Simulation summary

According to HSE06+D3, mercury monoxide in P3_221, No. 154 (+0.8% uniaxial strain along [0001]) (remark: doubtful: two programs disagree under rVV10) has a calculated direct gap Eg,dir of 2.825 eV.

According to r2SCAN, Sr3VAsO8 in R3m (remark: doubtful) has a hole eff. mass (directional harmonic avg.) of 2.291 mₑ.